| compound | symmetry | system | theory | remark | result | experiment |
|---|---|---|---|---|---|---|
| SrMoSe4 | I41/amd | - | DFT-r2SCAN | - | CBM effective mass 0.50 m_0 | - |
| Rb₂CaMgSb₂ | P4̄m2, no. 115 | - | optB88-vdW | - | Debye temperature from elastic wave velocities 172.7 K | - |
| MnZnGa₄O₈ | F4̄3m, no. 216 | - | DFT-r2SCAN | doubtful | hole effective mass mh* harmonically averaged over directions 3.558 m_0 | - |
| InGa₃AsPSb₂ | I2₁2₁2₁, no. 24 | - | TASK | - | calculated band-gap energy 0.72 eV | - |
| Pt₃AgCu₄ | Pmm2, no. 25 | -3% [010] uniaxial strain, lateral dimensions fixed | DFT-HSE06 | - | D(E) averaged from about 0.2 eV below to about 0.2 eV above EF 0.319 states/eV per atom; E(ε) − E(0) 8.112 meV per atom; σ (uniaxial, tension positive) -6.209 GPa | - |
| CuAuLi8 | I41/a | -0.5% biaxial strain in the (001) plane | DFT-r2SCAN | - | D(E) averaged from about 0.4 eV below to about 0.4 eV above EF 0.341 states/eV per atom | - |
| Ca4HgSn2 | R-3m | - | PET-OMat-S (machine-learned potential) | - | lowest zone-centre optic mode frequency (negative when imaginary) 48.22 cm⁻¹ | - |
| SnGe3Si6 | R3m | - | rSCAN | doubtful: the gap is so narrow that the bands may be inverted | hole effective mass mh* harmonically averaged over directions 0.182 m_0 | - |
| GaAl₃AsSb₃ | P3m1, no. 156 | under biaxial strain of +1% in the (101̄0) plane | r2SCAN-L | doubtful: the k-mesh, or the interpolation on it, may be too coarse | D(E) averaged from about 0.2 eV below to about 0.2 eV above EF 0.025 states/eV per atom | - |
| CrCo3 | Pm-3m | - | BEEF-vdW | - | D(E) averaged from about 0.2 eV below to about 0.2 eV above EF 1.605 states/eV per atom; mean magnitude of the group velocity on the Fermi surface 1.923 10⁵ m/s; GH 148.7 GPa; modulus of elasticity (Hill average) 372.5 GPa; elastic constant C11 390.9 GPa; elastic constant C12 181.3 GPa | - |
| Sb4Te3 | R-3m | -4.5% uniaxial strain along [11-20], other dimensions held | LDA+SOC | - | E(ε) − E(0) 17.38 meV per atom; σ (uniaxial, tension positive) -4.206 GPa | - |
| TaRh₃ | P6₃/mmc, no. 194 | - | DFT-PBEsol | - | elastic constant C33 554.8 GPa; elastic constant C44 129.7 GPa; Poisson's ratio (Voigt–Reuss–Hill average) 0.280; speed of sound (longitudinal, polycrystalline) 5.880 km s⁻¹; transverse wave speed cT in a polycrystalline solid 3.251 km s⁻¹; Debye temperature from elastic wave velocities 445.0 K | - |
| Y₂ScAlN₄ | C2/m, no. 12 | - | LAK | - | hole effective mass mh* harmonically averaged over directions 0.457 m_0 | - |
| ZnAl₄As₄S | R3m, no. 160 | - | DFT-r2SCAN | - | ΔEf -0.70 eV per atom | - |
| Zr₆MnAu | Fmmm, no. 69 | - | DFT-r2SCAN | - | cell volume per atom 20.6 Å³/atom | - |
| VPdAu | Pmmm, no. 47 | [001] axis strained uniaxially by +2% | PET-OMat-S (machine-learned potential) | - | E(ε) − E(0) 3.063 meV per atom; σ (uniaxial, tension positive) 3.098 GPa | - |
| CoPt2 | I4/mmm | on the lattice of CoCu2 | WC | - | calculated band-gap energy 0.00 eV | - |
| CdAl2C | P63/mmc | on the lattice of GaAl2C | DFT-HSE06 | - | D(E) averaged from about 0.2 eV below to about 0.2 eV above EF 0.236 states/eV per atom | - |
| Al₇As₄Sb₃ | R3, no. 146 | - | DFT-r2SCAN | - | hole effective mass mh* harmonically averaged over directions 0.247 m_0 | - |
| Ge₂TiSnO₆ | Fm3̄m, no. 225 | - | DFT-r2SCAN | - | cell volume per atom 12.2 Å³/atom | - |
| Mo₅Ge₃ | I4/mcm, no. 140 | -2.25% [110] uniaxial strain, lateral dimensions fixed | DFT-r2SCAN | - | average nearest-neighbor distance 2.533 Å; minimum first-shell distance around Ge 2.479 Å; longest center-to-vertex distance in the Ge coordination polyhedron 2.823 Å | - |
| PbGa₂ | I4/mmm, no. 139 | - | DFT-PBEsol | - | bulk modulus 53 GPa | - |
| Zn₄S₂SeTe | Pm, no. 6 | - | DFT-HSE06 | - | ΔEf -0.81 eV per atom | - |
| LaScP₂ | R3̄m, no. 166 | - | DFT-PBEsol | - | D(E) averaged from about 0.2 eV below to about 0.2 eV above EF 0.147 states/eV per atom | - |
| BaPd₂ | P6/mmm, no. 191 | - | PET-OMAD-S (machine-learned potential) | without LO-TO splitting | ω_max(Γ) 202 cm⁻¹ | - |
| cubic perovskite strontium ferrate(IV) | Pm3̄m, no. 221 | moments aligned in the same direction | PBEsol+SOC | - | largest atomic spin magnetic moment 2.659 Bohr magnetons; magnitude of the largest atomic orbital magnetic moment 0.021 Bohr magnetons | SrFeO3 (perovskite, Pm-3m): ordered moment 2.7 μB (for Fe, 77 K, helical spin structure) |
| GeSiC | P3̄m1, no. 164 | under biaxial strain of -2.4% in the (0001) plane | r2SCAN+rVV10 | - | out-of-plane strain normal to (0001) 0.326 % | - |
| Al₃In₃P₂N₃Sb | Pmm2, no. 25 | under biaxial strain of +1% in the (100) plane | DFT-r2SCAN | - | D(E) averaged from about 0.4 eV below to about 0.4 eV above EF 0.219 states/eV per atom; E(ε) − E(0) 1.610 meV per atom; mean in-plane stress σ∥ (positive = tensile) 1.406 GPa | - |
| TaNb₆ | I4/mmm, no. 139 | under biaxial strain of +1.6% in the (001) plane | DFT-r2SCAN | - | cell volume per atom 18.3 Å³/atom | - |
| TiMoFe | Imma, no. 74 | - | PBEsol+DMFT | - | highest long-lived on-site d-electron moment in the paramagnetic (PM) phase 0.349 Bohr magnetons; maximum equal-time d-shell moment 1.812 Bohr magnetons; QP mass enhancement 1.338 | - |
| Pb₃ZrTiSnO₉ | Cm, no. 8 | under biaxial strain of -0.5% in the (010) plane | AM05 | - | hole effective mass mh* harmonically averaged over directions 0.707 m_0 | - |
| Ba₅As₂OTe | P4/mmm, no. 123 | - | MACE-MPA-0 (machine-learned potential) | - | ΔEf -1.53 eV per atom | - |